P63mc phase of GaN incorporating 1.2×10²¹ Sn atoms per cm³ in place of 2.78% of its N atoms, periodic dopants in charge state q = 0, undoped lattice parameters from r2SCAN, w/o SOC by r²SCAN (remark: not checked against measurements) → v_VB/v_VB,0 after unfolding, at the one-hole-per-dopant energy 0.95, retained unfolding weight (valence band, at the level for 1 hole per dopant) 71 %, Sn character of the VB at the one-hole-per-dopant Fermi level 0.3 %, valence-band projection onto the replaced host atom prior to doping, at the Fermi level of one hole per dopant 2.1 %
amorphous oxide with a metal composition of In:Ga:Zn = 5:1:6, O atom (neighbours Zn at 1.93 Å (which has 4 O), Zn at 1.94 Å (4 O), Ga at 2.02 Å (5 O), In at 2.25 Å (6 O)), non-defective cell, melt-quench realization 6, spectrum broadened by 1 eV, photon energies calibrated using the experimental ZnO peak by r²SCAN with a full core hole (remark: not checked against measurements; a learned potential made the glass) → O K-edge absorption cross section at the 1st of 2 peaks 0.98 Mb, absolute height of the 2nd of 2 peaks in the oxygen K-edge absorption spectrum 0.91 Mb
shorted FeCAP made of (001)-oriented Pca21 Hf0.5Zr0.5O2 and (111)-oriented, titanium-terminated TiN electrodes, 8 cation planes thick, ordered alloy, rock-salt TiN strained to fit the film, abrupt single-domain model, polarization counted from cubic fluorite, polarized from bottom to top, with one added H atom between cation planes 6 and 7 from the bottom, one per 79 Å², neutral cell, planes counted from the interface that the polarization points away from by r²SCAN+rVV10 (remark: not checked against measurements; the film became distorted at an interface) → local density of states at the Fermi energy in cation plane 7 0.11 per eV per cation, local density of states at the Fermi energy in cation plane 8 0.40 per eV per cation
hydroxylated (101) face of α-cristobalite SiO2 with 4.9 OH nm⁻² present as single silanols, band of the bend of OH bonded to Si (mixed with the motion of the slab's own bonds; the lower in wavenumber of 2 such; one mode per cell) at the reacting site after the step O-SiMe3* + ZnEt2 → O-ZnEt* + SiMe3Et (earlier: SiMe3(NMe2) binds at O-H and loses NMe2 as HNMe2), A_cell = 1.6 nm² by rev-vdW-DF2 (remark: such values missed their lab check in r2SCAN+rVV10; the product may have lower forms; less sure, as it couples to atoms that were held) → harmonic vibrational frequency 833 cm^-1